Simulation summary

When one added water molecule, intact or split into two hydroxyls, in amorphous In-Ga oxide (In:Ga = 1:5) (at a site beside a void where it rests at charge 0 as two hydroxyls, with O bonded to Ga at 1.92 Å, In at 2.15 Å, and O bonded to Ga at 1.95 Å, In at 2.18 Å) is calculated with DD-PBE0 (remark: a learned potential made the glass; not checked against measurements, and a related check on crystals missed; one site in one model; includes a lasting rearrangement of the glass), the energy change on splitting the molecule into two hydroxyl groups is -0.23 eV.
When one excess H2O in molecular or dissociated (2 OH) form in a-InGaZnO4 with its density lowered to 5.53 g/cm³ (mean over sites beside voids) is calculated with DD-PBE0 (remark: a learned potential made the glass; not checked against measurements, and a related check on crystals missed), the energy change on splitting the molecule into two hydroxyl groups is -0.44 eV.